Simulation summary

PBEsol+SOC predicts that Li$_3$CrO$_8$ in No. 121 has a highest spin moment of any atom of 1.040 μ_B and a maximum on-site orbital magnetic moment (absolute value) of 0.024 μ_B.

vdW-DF-cx gives CsBrF$_2$ in No. 166 (remark: doubtful) a directional harmonic mean hole mass ⟨1/m$_h$*⟩⁻¹ of 3.550 m0.

HISS gives 1T-Lu2CCl2 in P-3m1 a m$_e$* of 0.46 m0.

DFT-r2SCAN predicts that InSb in No. 63 (+2% biaxial strain in the (100) plane) has a near-Fermi-level density of states (DOS, window half-width ≈ 0.4 eV) of 0.385 states/eV per atom and a mean biaxial stress (tension positive) of 1.596 GPa.

HISS gives LaMoO$_4$ in No. 141 (on the lattice of GdMoO4) a net magnetization of 0.2 μ_B/atom.

DFT-PBEsol predicts that Cs$_2$ScI$_5$ in No. 123 (-1.5% uniaxial strain along [001]) has a volume per atom of 47 Å3/atom.

r2SCAN+D3(BJ) gives P4S9 in P21/c (remark: doubtful) a directional harmonic mean hole mass ⟨1/m$_h$*⟩⁻¹ of 2.931 m0.

DFT-r2SCAN predicts that GaAl$_4$N$_2$As$_3$ in No. 119 (on the lattice of InAl4N2As3) has an incompressibility of 87 GPa.

PET-OMat-S (machine-learned potential) gives Hf$_2$Si in No. 140 (-1.5% uniaxial strain along [100]) a volume per atom of 19 Å3/atom.

DFT-HSE06 predicts that Hf$_3$ZrPd$_4$Ge$_4$ in No. 6 (+0.5% biaxial strain in the (001) plane) has a calculated VBM–CBM gap of 0.0 eV.

MACE-MPA-0 (machine-learned potential) predicts that FeCo$_5$Ge$_2$ in No. 139 has a formation energy per atom of 0.0 eV per atom.

DFT-HSE06 predicts that CdFe$_2$O$_4$ in No. 74 (on the lattice of MgFe2O4) (remark: doubtful: two programs disagree under PBEsol) has an average nearest-neighbor distance of 1.894 angstrom.

SevenNet-0 (machine-learned potential) gives Ti$_2$Co$_2$Al in No. 71 (remark: without LO-TO splitting) an ω$_{max}$(Γ) of 337 cm⁻¹.

PET-OMAD-S (machine-learned potential) predicts that Ti$_4$W$_5$ in No. 164 (+1% biaxial strain in the (10-10) plane) has a strain energy per atom of 1.759 meV atom⁻¹ and a mean biaxial stress (tension positive) of 1.832 GPa.

HSE03 gives Cu$_8$AgAu in No. 10 a calculated VBM–CBM gap of 0.0 eV.

SCAN+rVV10 predicts that BaZrHf$_2$O$_7$ in No. 5 has a directional harmonic mean hole mass ⟨1/m$_h$*⟩⁻¹ of 2.018 m0.

DFT-r2SCAN predicts that Ca$_4$AsSe$_2$Cl in No. 139 has an incompressibility of 46 GPa.

DFT-r2SCAN predicts that Nb$_2$MoAl$_{12}$ in No. 8 (+1% uniaxial strain along [010]) has a near-Fermi-level density of states (DOS, window half-width ≈ 0.4 eV) of 0.418 states/eV per atom, a strain energy per atom of 0.918 meV atom⁻¹ and a tension-positive uniaxial stress of 1.928 GPa.

DFT-PBEsol predicts that YScSe$_2$O$_6$F$_2$ in No. 6 has a m$_e$* of 2.36 m0.

DFT-r2SCAN gives Ba$_2$Pt$_2$Pd$_2$Sb$_3$ in No. 119 an incompressibility of 81 GPa.

rVV10 gives Ta$_2$Al$_3$Ti$_2$ in No. 166 a formation energy per atom of -0.1 eV per atom.

SevenNet-l3i5 (machine-learned potential) predicts that Pt$_3$Ag$_5$ in No. 65 has a Hill-averaged shear modulus G$_H$ of 36.71 GPa, an E$_{Hill}$ of 100.9 GPa, a Poisson's ratio ν$_H$ in the Hill approximation of 0.374, a v$_L$ (polycrystal) of 3.651 km s⁻¹, a v$_t$ (polycrystal) of 1.639 km s⁻¹ and a θ$_D$ from the mean sound velocity of 213.7 K.

DFT-HSE06 gives LuV2 in P6/mmm (on the lattice of UV2) a calculated VBM–CBM gap of 0.0 eV.

PBEsol+DMFT predicts that CoAg2Cu2 in I4/mmm (+2% biaxial strain in the (001) plane, other dimensions held) has a long-time d-shell moment in the paramagnet (maximum over sites) of 1.462 μ_B, a maximum short-time (τ = 0) d-shell moment of 1.778 μ_B and a quasiparticle mass enhancement of 5.391.

DFT-HSE06 gives RbLiAg$_2$Se$_2$ in No. 12 a m$_e$* of 0.46 m0.

rev-vdW-DF2 predicts that WSi2 in Pnma (+1.6% biaxial strain in the (001) plane) has a near-Fermi-level density of states (DOS, window half-width ≈ 0.4 eV) of 0.104 states/eV per atom.

revPBE0 predicts that TeAsI in No. 6 (Pm order with 67% unlike pairs) has a calculated VBM–CBM gap of 1.8 eV.

PET-OMat-S (machine-learned potential) gives Zr$_2$MnFeIr$_2$Al$_2$ in No. 115 a Hill-averaged shear modulus G$_H$ of 83.67 GPa, an E$_{Hill}$ of 215.9 GPa, an elastic modulus C$_{11}$ of 283.4 GPa, an elastic modulus C$_{12}$ of 117.0 GPa, an elastic modulus C$_{13}$ of 114.5 GPa and an elastic modulus C$_{33}$ of 284.6 GPa.

HSE12s gives Cu$_2$ZnO$_4$ in No. 227 a calculated VBM–CBM gap of 1.9 eV.

DFT (LDA) predicts that MnGeSe4 in C2/m (spins ferromagnetic) has a near-Fermi-level density of states (DOS, window half-width ≈ 0.4 eV) of 0.510 states/eV per atom, a spin polarisation near the Fermi level of -11.94 % and a highest spin moment of any atom of 2.636 μ_B.

PET-OMat-S (machine-learned potential) predicts that Ti$_5$Ga$_2$N$_3$ in No. 166 (at 2 GPa) has a volume per atom of 12 Å3/atom.

DFT-HSE06 predicts that Fe$_2$Co$_7$Pd$_3$ in No. 8 has a near-Fermi-level density of states (DOS, window half-width ≈ 0.4 eV) of 0.327 states/eV per atom, a spin polarisation near the Fermi level of -34.60 % and a highest spin moment of any atom of 3.388 μ_B.